Simulation summary

| Crystal | Space group | Case | Theory | Calculated smallest direct gap [eV] |
|---|---|---|---|---|
| Li2InGaO4 | I-4 | at 3 GPa | B3PW91 | 4.266 |
| monoclinic Br1 Ga1 I2 | Cm, No. 8 | lattice parameters set to AlBrI₂ values | rSCAN | 2.107 |